First-principles data

Al2Ga2P2AsSb (Pmm2) by DFT-PBEsol (remark: doubtful) -> mean high-frequency relative permittivity 11.40, direction-averaged n(0) 3.377
CsRbH4As2 (Pm) by DFT-PBEsol -> mean high-frequency relative permittivity 3.555, direction-averaged n(0) 1.885
Rb2AgTlI4 (P2/m) by DFT (LDA) -> mean high-frequency relative permittivity 4.594, direction-averaged n(0) 2.143, lowest zone-center optical phonon frequency (negative if imaginary) 19.06 cm⁻¹
Na2TeCl4I2 (I4/m) by DFT-PBEsol (remark: doubtful) -> mean high-frequency relative permittivity 10.87, direction-averaged n(0) 3.296
rhombohedral CsRbSn2O3 (R-3m), at 3 GPa by DFT-r2SCAN (remark: doubtful: two programs disagree under PBEsol) -> mean high-frequency relative permittivity 4.747, direction-averaged n(0) 2.179
CuAlSTe (I212121) by DFT-PBEsol (remark: doubtful) -> mean high-frequency relative permittivity 8.884, isotropic average of the lattice thermal conductivity tensor at 300 K 5.261 W/(m K), average lattice thermal conductivity of the isotopically pure crystal at 300 K 5.341 W/(m K), direction-averaged n(0) 2.981
trigonal CdBeZn2S4 (P3m1), +6.75% [1-100]/[0001] shear strain by r2SCAN+D3(BJ) -> mean high-frequency relative permittivity 5.351, direction-averaged n(0) 2.313
monoclinic CaCdAl8O14 (C2) by DFT-PBEsol -> mean high-frequency relative permittivity 2.983, direction-averaged n(0) 1.727
rhombohedral CdGeIn4O8 (R3m) by DFT-PBEsol (remark: doubtful) -> mean high-frequency relative permittivity 7.066, direction-averaged n(0) 2.658
rhombohedral PbMgS2 (R-3m) by DFT-PBEsol (remark: doubtful) -> mean high-frequency relative permittivity 9.114, direction-averaged n(0) 3.019
orthorhombic TlGa3O4Cl4 (Fmm2) by r2SCAN+D4 -> mean high-frequency relative permittivity 3.727, direction-averaged n(0) 1.931
orthorhombic Ba2Mg2SeS3 (Pmm2) by DFT-PBEsol -> mean high-frequency relative permittivity 5.384, direction-averaged n(0) 2.320